* orthorhombic BaRh₂Al₃ (Cmcm, #63): r²SCAN reflectance (λ = 450 nm) 48 %, reflectance (λ = 550 nm) 49 %, reflectance (λ = 633 nm) 56 %, reflectance (λ = 650 nm) 56 %
* orthorhombic Ta₃Rh₂Pt₃ (Immm, #71): r²SCAN reflectance (λ = 450 nm) 55 %, reflectance (λ = 550 nm) 58 %, reflectance (λ = 633 nm) 58 %, reflectance (λ = 650 nm) 57 %
* rhombohedral La₄Y₃ScSe₈ (R3̄m, #166): r2SCAN+rVV10 reflectance (λ = 450 nm) 14 %, reflectance (λ = 550 nm) 33 %, reflectance (λ = 633 nm) 52 %, reflectance (λ = 650 nm) 56 %
* tetragonal CuAgAu₂ (P4/mmm, #123): r²SCAN reflectance (λ = 450 nm) 48 %, reflectance (λ = 550 nm) 64 %, reflectance (λ = 633 nm) 81 %, reflectance (λ = 650 nm) 85 %
* monoclinic Ca₂GaGeAs (P2₁/m, #11): r2SCAN+rVV10 reflectance (λ = 450 nm) 42 %, reflectance (λ = 550 nm) 38 %, reflectance (λ = 633 nm) 42 %, reflectance (λ = 650 nm) 42 %
* orthorhombic LaAgIn (Imm2, #44): r²SCAN reflectance (λ = 450 nm) 46 %, reflectance (λ = 550 nm) 57 %, reflectance (λ = 633 nm) 57 %, reflectance (λ = 650 nm) 57 %
* tetragonal MgHf₁₂In₃ (P4/mmm, #123): r²SCAN reflectance (λ = 450 nm) 53 %, reflectance (λ = 550 nm) 58 %, reflectance (λ = 633 nm) 61 %, reflectance (λ = 650 nm) 61 %
* hexagonal ZrCo₃B₂ (P6/mmm, #191): r²SCAN reflectance (λ = 450 nm) 52 %, reflectance (λ = 550 nm) 53 %, reflectance (λ = 633 nm) 61 %, reflectance (λ = 650 nm) 62 %
* orthorhombic Ag₇Ga₂Al₂ (Imm2, #44): r²SCAN reflectance (λ = 450 nm) 63 %, reflectance (λ = 550 nm) 62 %, reflectance (λ = 633 nm) 63 %, reflectance (λ = 650 nm) 64 %
* Ca3Pt3Zn (Cmcm): r²SCAN reflectance (λ = 450 nm) 38 %, reflectance (λ = 550 nm) 44 %, reflectance (λ = 633 nm) 50 %, reflectance (λ = 650 nm) 50 %
* hexagonal Mg₂RhIn₃ (P6₃/mmc, #194): r²SCAN reflectance (λ = 450 nm) 63 %, reflectance (λ = 550 nm) 63 %, reflectance (λ = 633 nm) 60 %, reflectance (λ = 650 nm) 59 %
* trigonal TiNi₂P₂ (P3̄m1, #164): r²SCAN reflectance (λ = 450 nm) 50 %, reflectance (λ = 550 nm) 53 %, reflectance (λ = 633 nm) 52 %, reflectance (λ = 650 nm) 52 %
* Y6Mg5Al (Cmmm): r²SCAN reflectance (λ = 450 nm) 54 %, reflectance (λ = 550 nm) 55 %, reflectance (λ = 633 nm) 55 %, reflectance (λ = 650 nm) 55 %
* orthorhombic Y₂Pd₂Cu (Immm, #71): r²SCAN reflectance (λ = 450 nm) 46 %, reflectance (λ = 550 nm) 50 %, reflectance (λ = 633 nm) 53 %, reflectance (λ = 650 nm) 54 %
* tetragonal AuSnBi₂ (P4/nmm, #129): r2SCAN+rVV10 reflectance (λ = 450 nm) 69 %, reflectance (λ = 550 nm) 70 %, reflectance (λ = 633 nm) 71 %, reflectance (λ = 650 nm) 71 %
* orthorhombic MoNiP₂ (Pnma, #62): r²SCAN reflectance (λ = 450 nm) 47 %, reflectance (λ = 550 nm) 51 %, reflectance (λ = 633 nm) 49 %, reflectance (λ = 650 nm) 49 %